Simulation summary

r²SCAN on r²SCAN+rVV10 geometries run on dimerized Si(100) (2×1) with a monolayer of H, one on each dimer atom, O atom (in C5HCuF6O2; bonded to C and Cu; one of 2 alike) of the adsorbed product of the step Si-H* + Cu(hfac)2 → Si-Cu(hfac)* + Hhfac, surface coverage 0.85 nm⁻² (remark: the product may have lower forms; less sure, as electrons probably drifted into a level that the hole pulls down) finished: Bader charge of O (with the core hole, counting its charge) = -0.72 e, adsorbate's gain of Bader electrons with the core hole (which overstates the charge transfer) = 0.27
r²SCAN on r²SCAN+rVV10 geometries run on pristine Ta(110), O atom (bonded to 3 Ta of the surface; one of 3 alike) of reacted RuO4 (split into ORu (on Ta) and 3 × O (on Ta)), surface coverage 0.81 nm⁻² (remark: other products may be lower) finished: Bader charge of O (ground state) = -1.24 e, Bader charge of O (with the core hole, counting its charge) = -0.82 e, adsorbate's gain of Bader electrons with the core hole (which overstates the charge transfer) = 0.63, range of the initial-state O 1s shifts over the like atoms (highest less lowest) = 0.21 eV